Calculated properties

According to r2SCAN, Mg3Pb4S7 (space group R-3m) (+0.75% uniaxial strain along [0001]) has a volume of 23 Å³/atom.
According to PET-MAD-S 1.6 (machine-learned potential), Nb2Ni3RhAl6 (space group I4mm) (at 10 GPa) has a volume of 13 Å³/atom.
At the PBEsol level, Y2O2ClBr (space group P4mm) shows an elastic Debye temperature of 284.0 K.
According to r2SCAN, Pb4S3Se (space group C2/m) has a formation energy of -0.7 eV/atom.
According to r2SCAN, CaMg2Se2S (space group Imm2) has a mean electron effective mass of 0.48 m_e.
At the SevenNet-0+D3(BJ) (machine-learned potential) level, CaAgSeBr (space group R-3m) (remark: without LO-TO splitting) shows a highest zone-center phonon frequency of 215 cm-1.
At the PBEsol level, ZnNi5V4O16 (space group C2/m) (remark: doubtful) shows a mean electron effective mass of 4.11 m_e.
At the PBEsol level, TaTiW3 (space group I4mm) shows a bulk modulus of 242 GPa.
According to r2SCAN+SOC, ScTiSi (space group P4/nmm) has a volume of 18 Å³/atom.
According to MS-PBEl, CdZn3Se4 (space group P-4m2) (-0.75% biaxial strain in the (110) plane) has an energy relative to the unstrained cell of 1.573 meV/atom and a mean in-plane stress, positive in tension of -0.528 GPa.
According to AM05, AgAs3O6 (space group P2/m) has a density of states within about 0.2 eV of the Fermi level of 0.331 states/eV per atom.
According to r2SCAN+D3(BJ), HfNbSnS6 (space group R3) has a density of 4.849 g/cm³, a mean distance to the nearest neighbour of 2.482 Å, a lattice constant a of 6.306 Å, a lattice constant c of 17.38 Å and a mean distance from the Nb site to its 6 nearest neighbours of 2.483 Å.